the reaction Co(tmeda)Cl2* → Co(CH3N(CH2)CH2CH2N(CH3)CH3)Cl2* + H* on Si-terminated CoSi2(111) precovered with 6.1 Co per nm², 1.49 nm² cell, tmeda: tetramethylethylenediamine
functional: harmonic transition-state theory on rev-vdW-DF2
remark: this method missed its lab check on clean surfaces' barriers; an adsorbed state may be short-lived; the barrier may be too high, as the path starts above the reactants' lowest state; may be too fast, as any rise to the separated fragments isn't counted
decadic logarithm of the forward rate coefficient in s⁻¹ at 200 °C: 3.2
decadic logarithm of the forward rate coefficient in s⁻¹ at 300 °C: 4.6
decadic logarithm of the forward rate coefficient in s⁻¹ at 400 °C: 5.6

the aqueous oxidation of the Si-Ge bond of SiH2F-GeH3 (a cluster model of SiGe) by HO2⁻, 3 further explicit waters, etchant at 1 mol/L, multistep oxidation
functional: r²SCAN-D4/SMD//B3LYP-D4
remark: this method missed its lab check; the change with temperature is unreliable; ωB97M-V's barriers for Ge and SiGe are far above those from measured etch rates
log10 of the per-bond transition state theory rate in s⁻¹ at 80 °C in 1 M etchant: 9.5

amorphous InGaZnO_x (In/Ga/Zn molar ratio 3/1/1), 13 non-hydroxyl O atoms (those within 4 Å of the defect) at interstitial H (charge +1; as a hydroxyl; nearest metals Zn at 2.3 Å, In at 2.6 Å, In at 2.6 Å, In at 2.6 Å and In at 3.0 Å)
functional: r²SCAN
remark: not checked against measurements; a learned potential made the glass; the structure isn't a minimum in HSE06; includes a lasting rearrangement of the glass; without the cell's charged background, about 0.2 eV higher per unit of positive charge
mean O 1s binding energy shift in the initial-state approximation, relative to the same atoms without the defect: 0.10 eV

4H-CSi, F_C–V_C pair, C_k–C_k site pair, M(q = +2) = 1 μ_B, M(q = +1) = 0 μ_B, with the q = +1 state metastable
functional: HISS
remark: such values missed their lab check
luminescence band width at 0 K for capture of an electron by the defect with charge +2: 0.44 eV
spectral width of the emission at T = 0 K (h⁺ capture, initial q = +1): 0.40 eV

PtSi in Pnma, No. 62, freestanding 1.35-nm-diameter nanowire oriented along the [010] direction, periodic Pt17Si17 cell of 34 atoms, current parallel to the wire, at 300 K
functional: r²SCAN
remark: not checked against measurements
ballistic conductance Gb with EF shifted by -0.2 eV: 8.48 G₀
ballistic conductance Gb with EF shifted by -0.1 eV: 9.35 G₀
ballistic conductance Gb with EF shifted by +0.1 eV: 7.55 G₀
ballistic conductance Gb with EF shifted by +0.2 eV: 7.29 G₀

hydroxylated monoclinic HfO2(-111) surface (2.3 terminal OH/nm², 2.3 bridging OH/nm²), surface Hf atom (bonded to 6 O, and to C of the adsorbate; 1.6 Å below the adsorbate-free surface's top heavy atom) beside the adsorbed product of the step Ni(CO)4 → Ni(CO)3* + CO, adsorption density 0.76 nm⁻²
functional: r²SCAN ΔSCF on r²SCAN+rVV10 geometries
remark: its lab check passed, but had no case like this; the product may have lower forms; less sure, as electrons probably drifted into a level that the hole pulls down; less sure for a transition metal in a compound
Hf 4f7/2 binding energy shift relative to the substrate peak: 0.15 eV
final-state component of the Hf 4f7/2 CLS (referenced to the substrate line): -0.01 eV

clean GaAs(001) with the β2(2×4) reconstruction, reaction Si2H6(g) → SiH3* + SiH3* (dissociative adsorption; SiH3 goes to the Ga atom and SiH3 to the As atom) at a threefold atom at the trench's edge and the dimer atom that it bears (bare Ga and bare As), 2.55 nm² slab cell
functional: transition-state theory on HSE06-D3(BJ)//r²SCAN+rVV10
remark: r2SCAN+rVV10 missed its lab check on barriers
base-10 logarithm of the per-site rate (s⁻¹, per free site) of barrier crossing from the gas at 1 Torr and 400 °C: -3.1
base-10 logarithm of the per-site rate (s⁻¹, per free site) of barrier crossing from the gas at 1 Torr and 550 °C: -2.1
base-10 logarithm of the per-site rate (s⁻¹, per free site) of barrier crossing from the gas at 1 Torr and 700 °C: -1.4
log10 k_ads→TS (k in s⁻¹) at 400 °C: 1.7
log10 k_ads→TS (k in s⁻¹) at 550 °C: 3.7
log10 k_ads→TS (k in s⁻¹) at 700 °C: 5.0

O3PbZr in Pbam, No. 55, Ga_Zr, under the most favourable growth conditions for the dopant, Δμ_Ga = -3.57 eV and Δμ_Zr = -9.04 eV relative to the elemental phases
functional: r²SCAN with HSE06 band edges
remark: not checked against measurements
defect formation energy at the valence band maximum (q = -1): 1.98 eV
defect formation energy at mid-gap: 0.05 eV

amorphous TiO2, reaction Ti-O + HCl → Ti-Cl + H-O of one molecule with one Ti-O bond, at one 1.92 Å bond picked as typical, with the attacked Ti bonded to 6 O, and the leaving O to 3 Ti at angles of 102° and 160° to the bond
functional: rev-vdW-DF2 on r²SCAN+rVV10 geometries
remark: the same calculation in r2SCAN+rVV10 missed its lab check on reaction energies; a learned potential made the glass; other bonds change too; the search is unsure in glasses with a metal; the molecule splits at another bond first; the attacked bond doesn't fully break
reaction energy ΔE referenced to the isolated molecule and the bare glass, negative if favorable: 1.19 eV

reaction Co(CH3N(CH3)CH2CHN(CH3)CH3)Cl* → CoCl* + CH3N(CH3)CH2CHN(CH3)CH3* on Co(0001)
functional: r²SCAN+rVV10//rev-vdW-DF2
remark: this method puts whole depositions too far uphill
ΔE of reaction with adsorbates at infinite separation: 0.12 eV

amorphous InGaZnO_x (In/Ga/Zn molar ratio 2/3/1), O atom (of a hydroxyl; neighbours Ga at 1.90 Å (which has 4 O), In at 2.24 Å (6 O), In at 2.57 Å (4 O); H at 0.989 Å; 0.99 Å from the defect) at interstitial H (charge -1; as a hydroxyl; nearest metals Ga at 2.4 Å, Ga at 2.8 Å, Zn at 2.8 Å, In at 2.9 Å and In at 3.1 Å)
functional: r²SCAN
remark: not checked against measurements; a learned potential made the glass; it may ionize in a larger cell; metals trap two of the electrons, and in HSE06 such forms are almost never as stable as charge +1; includes a lasting rearrangement of the glass; without the cell's charged background, about 0.2 eV higher per unit of positive charge; with the core hole its sign may differ
initial-state chemical shift of the O 1s binding energy from its mean in the defect-free film: 1.07 eV
ΔEB(O 1s, initial state) with respect to the same site in the defect-free cell: 1.08 eV

amorphous gallium-zinc oxide (2:1 Ga:Zn), Ga atom (with a share of the trapped electrons; neighbours O at 1.88, 1.98 and 2.03 Å; nearest metal Ga at 2.43 Å; 1.42 Å from the defect) at an O vacancy (charge 0; the missing O was bonded to 2 Ga and 1 Zn; nearest metals Ga at 1.4 Å, Ga at 1.7 Å, Zn at 2.3 Å, Ga at 3.1 Å and Ga at 3.1 Å)
functional: HSE06 on r²SCAN geometries
remark: such values missed their lab check; a learned potential made the glass
⁷¹Ga QCC (C_Q): -33.8 MHz
electric field gradient asymmetry parameter: 0.61

cubic O3Y2 in Ia-3, No. 206, Ge_Y–Si_Y pair, charge +1, spin 1/2, on the Y site with 6 O at a mean 2.28 Å and the Y site with 6 O at a mean 2.28 Å, about C1 symmetry, nucleus: O with 3 Y at 2.17 to 2.24 Å, 2.59 Å from the atom with the most spin, the lower in isotropic coupling's size of 2 such
functional: PBEsol on HSE06 geometries
remark: this charge is never the stable one
isotropic ¹⁷O hyperfine constant A_iso: -34.2 MHz
A_dip(¹⁷O) (A∥ = A_iso + 2A_dip): -9.41 MHz
nuclear quadrupole coupling constant of ¹⁷O: -1.99 MHz
net spin within the atom's Voronoi cell: 0.077 electrons

an adatom of Al on free-standing monolayer GeSe (puckered)
functional: rev-vdW-DF2
remark: the same atoms are lower as another defect; its spin or shape changed in this method; not checked against measurements
binding energy of the free neutral atom to the sheet (positive if bound): 1.67 eV

rock-salt MgO supercell with 2 of its 16 Mg atoms replaced by Zn, one quasi-random cell, stress-free, space group Fmmm, pseudocubic axes a ≤ b ≤ c, single domain at 0 K and fixed strain
functional: LDA
remark: not checked against measurements; r2SCAN+rVV10 misses the rise in permittivity seen in real (Be,Mg)O films
c-axis relative permittivity between −1 and +1 MV/cm: 10.6
induced polarization ΔPc (E ∥ c, 1 MV/cm): 0.85 μC/cm²
ESD at 1 MV/cm along c: 0.42 J/cm³

amorphous InGaZnO_x (In/Ga/Zn molar ratio 1/2/1), O atom (neighbours Ga at 1.82 Å (which has 4 O), Ga at 1.86 Å (4 O), In at 2.18 Å (5 O)), pristine, quenched model 5, 1 eV broadening, energies calibrated against the measured ZnO peak
functional: LAK with a full core hole on r²SCAN geometries
remark: such values missed their lab check; a learned potential made the glass
O K-edge XANES onset energy at σ = 0.25 Mb: 532.73 eV
O K-edge XAS intensity-weighted average energy (IWAE, 528–548 eV): 538.52 eV
photon energy of the 1st of 2 absorption maxima at the oxygen K edge: 534.4 eV
position of the 2nd of 2 oxygen K-edge absorption peaks: 541.6 eV